[DFT-r2SCAN] NaAlSnTe3Se in P1: highest zone-center phonon frequency of the computed cell = 354.8 1/cm, enthalpy of mixing ΔH_mix from the I-4 end members NaAlSnSe4 and NaAlSnTe4 = 2.535 meV/atom
[DFT-HSE06] Ce2N2S in P-3m1: V/N = 17.3 Å³ per atom